Simulation summary

Task: estimate the HSE03 result for Na$_{3}$AsSe$_{3}$ (space group P2$_{1}$3) (ε$_{biax}$ = +1.2% in the (001) plane).
Answer: calculated minimum vertical band gap 2.711 eV

Task: estimate the HSE06@PBE result for InGaAlSb3 (space group Imm2).
Answer: calculated minimum vertical band gap 0.874 eV

Q: What does LDA give for Al$_{2}$LuLaO$_{6}$ (space group P$\bar{3}$m1) (at a pressure of 9 GPa)?
A: The calculated minimum vertical band gap is 3.897 eV.

Q: What does GGA-PBE give for Cd$_{3}$Mg$_{4}$O$_{7}$ (space group R$\bar{3}$m) (at the lattice parameters of Mg$_{4}$Zn$_{3}$O$_{7}$)?
A: The calculated minimum vertical band gap is 1.185 eV.